DFT results

Within RPA@r2SCAN, LaCaPTe (No. 160) (remark: doubtful: it includes the strain energy of another functional's geometry) is found to have an E_f of -1.7 eV per atom. Sc2CdGa2 (P4/mbm) was studied in hybrid DFT (HSE06) (remark: doubtful: it relaxed to a cell whose proportions differ from the given one's by over 8%), where its E_f equals -0.6 eV per atom. Ru2Pt7 intermetallic (No. 162) was studied in MS-PBEl (remark: doubtful: it includes the strain energy of another functional's geometry), where its E_f equals 0.0 eV per atom. Cd3SnSeTe3 (No. 38) was studied in PET-MAD-S 1.6 (machine-learned potential), where its E_f equals -0.5 eV per atom. Within MACE-MPA-0 (machine-learned potential), Zr4C2PSe (No. 187) is found to have an E_f of -1.2 eV per atom. Within rVV10, C13H6Te12 (P-1) is found to have an E_f of 0.5 eV per atom. Within hybrid DFT (HSE06), Heusler MnCo2Sb (Fm-3m) is found to have an E_f of -0.3 eV per atom. Within DFT (r2SCAN), Zr12Al5InN6 (zirconium aluminum indium nitride) (No. 189) is found to have an E_f of -1.2 eV per atom. Within DFT (r2SCAN), Co4P4Se3S (No. 146) is found to have an E_f of -0.5 eV per atom. Within DFT-PBEsol, Ga8C4S2TeSe (No. 44) is found to have an E_f of 0.3 eV per atom. BaSc2B2O7 (Cmcm) was studied in DFT-PBEsol, where its E_f equals -3.1 eV per atom. Al2CoTeO8 (No. 65) was studied in hybrid DFT (HSE06), where its E_f equals -1.9 eV per atom. Hf3SnSe8 (hafnium tin selenide) (No. 166) was studied in DFT-PBEsol (remark: doubtful: it includes the strain energy of another functional's geometry), where its E_f equals -1.0 eV per atom. Within hybrid DFT (HSE06), CoInSn intermetallic (No. 216) is found to have an E_f of 0.2 eV per atom. Gd6UO12 (R-3) was studied in MACE-MPA-0+D3(BJ) (machine-learned potential), where its E_f equals -3.7 eV per atom. Within DFT-PBEsol, AcRuCoO6 (P312) is found to have an E_f of -1.8 eV per atom. Within BEEF-vdW, TiPtSe4 (titanium platinum selenide) (No. 164) (remark: doubtful: it includes the strain energy of another functional's geometry) is found to have an E_f of -0.7 eV per atom. Within DFT-PBEsol, Zr3Si5C8 (P3m1) is found to have an E_f of 0.0 eV per atom. HfTiSe4 (hafnium titanium selenide) (No. 5) was studied in r2SCAN+D3(BJ), where its E_f equals -1.4 eV per atom. SnPbTi2O6 (tin lead titanium oxide) (No. 38) was studied in DFT-PBEsol, where its E_f equals -2.4 eV per atom. Within MACE-MPA-0 (machine-learned potential), Mg3Ni2In2 (R-3m) is found to have an E_f of -0.2 eV per atom. Within PET-MAD-S 1.6 (machine-learned potential), PbSi2Ge3 (No. 21) is found to have an E_f of 0.1 eV per atom. HfNb3Co8Al4 intermetallic (No. 221) was studied in DFT (r2SCAN), where its E_f equals -0.5 eV per atom. Within hybrid DFT (HSE06), V5CoSi2 (vanadium cobalt silicide) (No. 115) (remark: doubtful: it includes the strain energy of another functional's geometry) is found to have an E_f of -0.5 eV per atom. Within PET-OMat-S (machine-learned potential), CoNi6Cu5 (Immm) is found to have an E_f of 0.0 eV per atom. Sr4In6O12S (I-43m) was studied in PBEsol+D3(BJ), where its E_f equals -1.9 eV per atom. CAsF5N2OTe2 (No. 14) was studied in r2SCAN+D3(BJ), where its E_f equals -1.1 eV per atom. Sc3Ag2In intermetallic (No. 123) was studied in PET-OMat-S (machine-learned potential), where its E_f equals -0.3 eV per atom. Within DFT-PBEsol, YScCO (R-3m) is found to have an E_f of -1.9 eV per atom. Within DFT (LDA), VTaSSe3 (No. 156) (remark: doubtful: it includes the strain energy of another functional's geometry) is found to have an E_f of -0.9 eV per atom. Within DFT (r2SCAN), Cs3K2AuSb2 (R-3m) is found to have an E_f of -0.6 eV per atom. Within DFT (r2SCAN), VFeNi4 intermetallic (No. 65) (remark: doubtful) is found to have an E_f of -0.1 eV per atom.